Simulation summary

Compound; Symmetry; System; observed; Functional; Remark; Result
ordered Ba0.5Sr0.5ScTe3; Cm; -; -; r²SCAN; -; bulk modulus B0 27 GPa
MnAu5; Cmmm; -; -; PBEsol+DMFT; -; "largest persistent d-electron local moment in the paramagnet 3.951 μB; maximum instantaneous local moment of a d shell 4.023 μB"
TlHfS2Cl; P21/m; +1.5% uniaxial strain along [010]; -; OFR2; -; "strain energy 1.449 meV atom⁻¹; stress along the uniaxial loading direction (positive for tension) 1.249 GPa"
AuPdRhZr; Pmmm; uniaxially strained by -0.8% along [010]; -; PBEsol; without LO-TO splitting; highest phonon wavenumber at q = 0 (without LO–TO splitting) 200 cm-1
ordered Cd0.6Zn0.4Se0.2S0.2Te0.6; Cm; -; -; r²SCAN; -; electron band mass 0.11 m_0
BaIrPdO6; P312; -1.6% biaxial strain in the (0001) plane; -; PBEsol; -; "spin polarization near the Fermi level 7.24 %; largest local magnetic moment (spin contribution) 1.042 μB; strain energy 4.171 meV atom⁻¹; mean in-plane normal stress in the tension-positive convention -3.048 GPa"
TlCdInBr6; P312; -; -; r²SCAN+rVV10; -; formation enthalpy -1.19 eV/atom
Ag4TiTe4; I-42m; -4.5% biaxial strain in the (110) plane, other dimensions held; -; PET-OMAD-S+D3(BJ) (machine-learned potential); -; "strain energy 48.11 meV atom⁻¹; mean in-plane normal stress in the tension-positive convention -7.207 GPa"
Co3RuZr2; R-3m; -; -; SCAN+rVV10; doubtful: the cells may be in different spin or electronic states, so their differences needn't come from the stated change; cell volume per atom 13.9 A^3/atom
AlTe; R3m; -; -; r²SCAN+D3(BJ); -; calculated VBM–CBM gap 1.16 eV
SnIn; P4/mmm; -; -; LDA; -; cell volume per atom 25.5 A^3/atom
Rb3ClBr2; P-3m1; -; -; LDA; -; lowest q = 0 optical phonon frequency ν_opt (minus sign if imaginary) 57.15 cm-1
AlIn2P2As; I-4m2; +1.6% (001) biaxial strain, out-of-plane dimension fixed; -; PBEsol; -; "strain energy 5.763 meV atom⁻¹; mean in-plane normal stress in the tension-positive convention 2.308 GPa"
SrCa2Cl6; P-62m; -; -; MACE-MPA-0+D3(BJ) (machine-learned potential); -; cell volume per atom 23.7 A^3/atom
AlSb; P42/mnm; ε = -1.5% along [110], all other strain components zero; unstrained AlSb (phase not stated): band gap 1.6 eV (indirect, conduction minimum near X); LC-ωPBE; -; calculated VBM–CBM gap 5.29 eV
PdRuTi4; P4/mmm; -3% (001) biaxial strain, out-of-plane dimension fixed; -; HISS; -; "strain energy 38.23 meV atom⁻¹; mean in-plane normal stress in the tension-positive convention -14.42 GPa"